We ran r²SCAN+rVV10 on a (41-50)-oriented rhombohedral AgCN surface (space group No. 160) and found that its surface energy γ is 0.17 J/m^2.

When a (101)-oriented orthorhombic ordered Hf₁.₅Zr₀.₅O₃ surface (space group No. 35) is calculated with r2SCAN, the surface energy γ is 1.79 J/m^2.

When a (102)-oriented tetragonal Mg₉Sb₂Te₆ surface (space group No. 111) is calculated with r²SCAN+rVV10, the surface energy γ is 0.52 J/m^2.

We ran r2SCAN on the (111) surface of Ag4Au9 (space group Fm-3m) and found that its surface energy γ is 0.87 J/m^2.

We ran r²SCAN+rVV10 on a (310)-oriented monoclinic TeSe₂ surface (space group No. 5) and found that its surface energy γ is 0.26 J/m^2.

We ran PBEsol on a (101)-oriented orthorhombic Hf₃Ir₂CuInSb₂ surface (space group No. 44) (remark: may be polar) and found that its surface energy γ is 1.73 J/m^2.

When a (010)-oriented orthorhombic NiP surface (space group No. 61) (spin-restricted) is calculated with r2SCAN, the surface energy γ is 0.95 J/m^2.

We ran r2SCAN on a (121)-oriented orthorhombic La₆Ni₂Bi surface (space group No. 71) (spin-restricted) and found that its surface energy γ is 0.69 J/m^2.